At the r2SCAN level, the (111) surface of β-SrBr2 (Fm-3m) shows a VBM depth below vacuum of 7.09 eV.
At the r²SCAN+rVV10 level, the (201) surface plane of CaY2S4 (Cmmm) shows a VBM depth below vacuum of 5.40 eV.
At the r2SCAN level, the (10-10) surface of Al3O3N (R-3m) shows a VBM depth below vacuum of 6.27 eV.
At the r2SCAN level, the (0001) surface plane of Ti2N2S (P-3m1) shows a VBM depth below vacuum of 6.42 eV.
According to r2SCAN, the (011) surface plane of SrMo5O8 (P2_1/c) has a VBM depth below vacuum of 3.26 eV.
According to r2SCAN, the (101) surface plane of tetragonal beta-Bi2O3 has a VBM depth below vacuum of 5.00 eV.
At the r2SCAN level, the (103) surface of Ga2O3 (Fddd) shows a VBM depth below vacuum of 6.62 eV.
According to r²SCAN+U, the (10-14) surface plane of CdMnO3 (R-3c) has a VBM depth below vacuum of 6.56 eV.
At the r²SCAN+rVV10 level, the (11-20) surface plane of GaSnSb (P6_3mc) shows a VBM depth below vacuum of 4.78 eV.
At the r²SCAN+rVV10 level, the (102) surface plane of ordered Hg0.25Zn0.75Se (I-42m) shows a VBM depth below vacuum of 5.86 eV.
According to r2SCAN, the (112) surface of LaMoO3 (Pnma) has a VBM depth below vacuum of 3.40 eV.
At the r2SCAN level, the (001) surface plane of HgAs2 (P4_12_12) shows a VBM depth below vacuum of 4.77 eV.